Simulation summary

V5Sn (space group Cmmm), (100) surface, 4.3 Å film by v2-sregTM => DOS within ~0.2 eV of EF 1.126 states/eV per atom
(100) potassium silver trifluoride surface (space group Pnma, no. 62), slab thickness = 6.2 Å by AM05 => DOS within ~0.2 eV of EF 0.205 states/eV per atom
(10-11) Pd2CuIn4 surface (space group R-3m, no. 166), slab thickness = 10.9 Å by HSEsol => DOS within ~0.2 eV of EF 0.323 states/eV per atom
(100) Ca2Ir2Ga surface (space group Immm, no. 71), slab thickness = 4.0 Å by r2SCAN => DOS within ~0.2 eV of EF 0.794 states/eV per atom
(10-10) C14 Laves phase BaMg2 surface, slab thickness = 11.3 Å by LDA => DOS within ~0.2 eV of EF 0.882 states/eV per atom
(010) Ta3W2C5 surface (space group Immm, no. 71), slab thickness = 4.4 Å by HSE06 => DOS within ~0.2 eV of EF 0.392 states/eV per atom
(010) YHf5N6 surface (space group C2/m, no. 12), slab thickness = 9.6 Å by r2SCAN+SOC => DOS within ~0.2 eV of EF 0.423 states/eV per atom
PdZrAs2, (100)-oriented film, ca. 8 Å thick, in the ordered crystal's own setting, outermost Pd sites occupied by Zn by WC => DOS within ~0.2 eV of EF 0.499 states/eV per atom